DFT results

Crystal  Space group  Case  Method  Result
Ta3HfCN3  No. 221  -  PET-OMAD-S (machine-learned potential)  v_L (polycrystal) 5.824 km s⁻¹; transverse acoustic velocity v_T in polycrystalline form 3.185 km s⁻¹; θ_D from elastic constants 478.9 K
YZnAsS  R-3m  -  rVV10  stiffness matrix element C44 23.01 GPa; ν_VRH 0.353
Al4GaAs4P  No. 119  -  evGW0@PBEsol  calculated VBM–CBM gap 1.8 eV
Ga5InSb6  No. 156  -  hybrid DFT (HSE06)  calculated VBM–CBM gap 0.4 eV
Rh5Nb  No. 65  (001) biaxial strain, ε = -1.2%  r2SCAN+SOC  DOS near E_F (about ±0.2 eV) 0.746 states/eV per atom; strain energy E_s 5.780 meV/atom; mean in-plane normal stress in the tension-positive convention -5.576 GPa
Mg5CdS4Te2  No. 156  -  DFT (PBEsol)  ΔE_f -1.1 eV per atom
Zr6Ti4AgPd  I4/mmm  -  r2SCAN+rVV10  atomic volume 20 Å3/atom
AlGaSSe2  No. 9  (001) biaxial strain, ε = -3%  PBE0-1/3  calculated minimum vertical band gap 4.585 eV; strain energy E_s 12.27 meV/atom; mean in-plane normal stress in the tension-positive convention -2.963 GPa